Computed values

We ran r²SCAN on YPd2Cu (I4/mmm) and found that its electronic DOS at the Fermi energy is 0.28 per eV per atom.
When Sc2RhGa8 (P4/mmm) is calculated with r²SCAN, the electronic DOS at the Fermi energy is 0.32 per eV per atom.